| crystal | space group | case | functional | remark | result | measured |
|---|---|---|---|---|---|---|
| hexagonal WNbS$_2$Se$_2$ | P$\bar{6}$m2, #187 | neutral O interstitial, 24-atom cell | LDA | doubtful | average DOS within approximately ±0.4 eV of the Fermi level 0.469 states/eV per atom | - |
| monoclinic PbSi$_3$O$_8$ | C2, #5 | neutral O monovacancy (site 4 of 4), 24-atom cell | PBE | - | computed widest band gap in the vicinity of the Fermi level 2.152 eV; computed energy gap between occupied and unoccupied states 2.152 eV | - |
| double hexagonal close-packed lanthanum | - | (0001) surface, 15.2 Å film | revPBE | - | work function 3.02 eV | La (α, hexagonal, P63/mmc): work function 3.5 eV |
| orthorhombic ordered Sn$_{0.5}$Si$_{0.5}$O$_2$ | Cmmm, #65 | - | PBEsol | - | computed E$_g$ 2.36 eV | - |